Calculated properties

Calculations on Si substituting for Al (next to 6 Al, 2 Ni and 3 Pt) in PtNiAl3 in Cm (under -0.5% of biaxial strain in the (11-20) plane, 1 in 18) with r2SCAN meta-GGA (remark: doubtful: it includes the strain energy of another functional's geometry) yield a substitution energy E_sub of 0.6 eV. Calculations on Sn substituting for Al (next to 2 P and 2 Sb) in Al3PSb2 in Cm (1 in 15) with PET-OMat-S (machine-learned potential) yield a substitution energy E_sub of 0.9 eV. With PET-OMat-S (machine-learned potential), we obtain for a Br_S center in MoSTe3W in P3m1 (substitution level 1/4) (remark: doubtful: it includes the strain energy of another functional's geometry) a substitution energy E_sub of 0.8 eV. Calculations on Nb substituting for W in WVS4 in P-6m2 (1 in 4) with MACE-MPA-0 (machine-learned potential) (remark: doubtful: it includes the strain energy of another functional's geometry) yield a substitution energy E_sub of -0.5 eV.